layered hexagonal (held flat) AlN with Ga on 8.33% of the cation sites and La on 8.33% of the cation sites, stress-free, one quasi-random Al40Ga4La4N48 cell / DFT-r2SCAN (remark: not checked against measurements) / energy relative to the wurtzite phase 309.9 meV per formula unit
(Li, In) co-doped layered hexagonal ZnO with 16.7% Li and 16.7% In on the cation sites, layers held flat, stress-free, one quasi-random Zn32Li8In8O48 cell / DFT-PBEsol (remark: not checked against measurements) / energy relative to the wurtzite phase 55.6 meV per formula unit
zinc blende AlN with In on 8.33% of the cation sites and Y on 8.33% of the cation sites, stress-free, one quasi-random Al40In4Y4N48 cell / DFT-PBEsol (remark: not checked against measurements) / energy relative to the wurtzite phase 48.2 meV per formula unit
zincblende Al0.75Sc0.25N containing substitutional Hf (2.08 at.%, cation basis) and C (2.08 at.%, anion basis), stress-free, one quasi-random Al35Sc12HfCN47 cell / r²SCAN+rVV10 (remark: not checked against measurements) / energy relative to the wurtzite phase 106.2 meV per formula unit
(Li, Sc) co-doped layered hexagonal ZnO with 16.7% Li and 16.7% Sc on the cation sites, layers held flat, stress-free, one quasi-random Zn32Li8Sc8O48 cell / DFT (LDA) (remark: not checked against measurements) / energy relative to the wurtzite phase 26.6 meV per formula unit
rocksalt-structured ZnO with substitutional Mn at a cation fraction of 33.3%, stress-free, one quasi-random Zn32Mn16O48 cell / DFT-PBEsol (remark: the same calculation in r2SCAN+rVV10 missed its lab check; an electronic state is unsure; a structure has almost no gap, so the k-mesh may be too coarse) / energy relative to the wurtzite phase 160.3 meV per formula unit
ZB Al0.67Sc0.33N containing 8.33% calcium and 8.33% titanium (cation basis), stress-free, one quasi-random Al24Sc16Ti4Ca4N48 cell / HSE06 on r²SCAN+rVV10 geometries (remark: not checked against measurements) / energy relative to the wurtzite phase 125.5 meV per formula unit
ZB AlN containing 8.33% beryllium and 8.33% tin (cation basis), stress-free, one quasi-random Al40Be4Sn4N48 cell / DFT-r2SCAN (remark: not checked against measurements) / energy relative to the wurtzite phase 21.6 meV per formula unit
layered hexagonal (held flat) ZnO with Li on 8.33% of the cation sites and Sc on 8.33% of the cation sites, stress-free, one quasi-random Zn40Li4Sc4O48 cell / r²SCAN+rVV10 (remark: not checked against measurements) / energy relative to the wurtzite phase 46.2 meV per formula unit
rock-salt GaN co-doped with 12.5 at.% Li and 12.5 at.% Ta (cation basis), stress-free, one quasi-random Ga36Li6Ta6N48 cell / DFT-PBEsol (remark: the same calculation in r2SCAN+rVV10 missed its lab check) / energy relative to the wurtzite phase 349.3 meV per formula unit
ZB GaN containing 6.25% magnesium and 2.08% tungsten (cation basis), stress-free, one quasi-random Ga44Mg3WN48 cell / HSE06 on r²SCAN+rVV10 geometries (remark: not checked against measurements) / energy relative to the wurtzite phase 13.1 meV per formula unit
(Ca, Sn) co-doped layered hexagonal GaN with 12.5% Ca and 12.5% Sn on the cation sites, layers held flat, stress-free, one quasi-random Ga36Ca6Sn6N48 cell / DFT-r2SCAN (remark: not checked against measurements) / energy relative to the wurtzite phase 354.8 meV per formula unit
rocksalt-structured ZnS with substitutional Cd at a cation fraction of 41.7%, stress-free, one quasi-random Zn28Cd20S48 cell / HSE06 on r²SCAN+rVV10 geometries (remark: the same calculation in r2SCAN+rVV10 missed its lab check) / energy relative to the wurtzite phase 439.0 meV per formula unit
layered hexagonal (held flat) GaN with Mg on 16.7% of the cation sites and Ta on 8.33% of the cation sites, stress-free, one quasi-random Ga36Mg8Ta4N48 cell / HSE06 on r²SCAN+rVV10 geometries (remark: not checked against measurements) / energy relative to the wurtzite phase 326.0 meV per formula unit
In-doped layered hexagonal ZnO with charge-compensating cation vacancies (In on 8.33%, vacancies on 4.17% of cation sites), layers held flat, stress-free, one quasi-random Zn42In4O48 cell / DFT-PBEsol (remark: not checked against measurements) / energy relative to the wurtzite phase 79.5 meV per formula unit
rock-salt Al0.75Sc0.25N co-doped with 4.17 at.% Mg and 4.17 at.% Hf (cation basis), stress-free, one quasi-random Al32Sc12Hf2Mg2N48 cell / DFT (LDA) (remark: the same calculation in r2SCAN+rVV10 missed its lab check) / energy relative to the wurtzite phase 21.7 meV per formula unit
AlN:Y (layered hexagonal, planarity enforced, 25% of cation sites, adjacent (0001) planes filled sequentially), stress-free, Al36Y12N48 cell / DFT (LDA) (remark: not checked against measurements) / energy relative to the wurtzite phase 270.7 meV per formula unit
ZB AlN containing 25% magnesium and 25% germanium (cation basis), stress-free, one quasi-random Al24Mg12Ge12N48 cell / HSE06 on r²SCAN+rVV10 geometries (remark: not checked against measurements) / energy relative to the wurtzite phase 44.9 meV per formula unit
planar-constrained hexagonal h-BeO with 50% of the cations replaced by Mg, stress-free, one quasi-random Be24Mg24O48 cell / HSE06 on r²SCAN+rVV10 geometries (remark: not checked against measurements) / energy relative to the wurtzite phase 155.2 meV per formula unit
zb ZnO with 4.17% anion substitution by Se, stress-free, Zn48O46Se2 cell / DFT (LDA) (remark: not checked against measurements) / energy relative to the wurtzite phase 13.9 meV per formula unit
rock-salt AlN co-doped with 25 at.% Mg and 25 at.% Hf (cation basis), stress-free, one quasi-random Al24Mg12Hf12N48 cell / HSE06 on r²SCAN+rVV10 geometries (remark: the same calculation in r2SCAN+rVV10 missed its lab check) / energy relative to the wurtzite phase -34.8 meV per formula unit
layered hexagonal (held flat) GaN with Li on 4.17% of the cation sites and Nb on 4.17% of the cation sites, stress-free, one quasi-random Ga44Li2Nb2N48 cell / DFT (LDA) (remark: not checked against measurements) / energy relative to the wurtzite phase 375.1 meV per formula unit
zinc blende ZnO with Li on 8.33% of the cation sites and B on 8.33% of the cation sites, stress-free, one quasi-random Zn40Li4B4O48 cell / DFT-r2SCAN (remark: not checked against measurements) / energy relative to the wurtzite phase -12.7 meV per formula unit
(Be, Ge) co-doped layered hexagonal AlN with 8.33% Be and 8.33% Ge on the cation sites, layers held flat, stress-free, one quasi-random Al40Be4Ge4N48 cell / HSE06 on r²SCAN+rVV10 geometries (remark: not checked against measurements) / energy relative to the wurtzite phase 255.1 meV per formula unit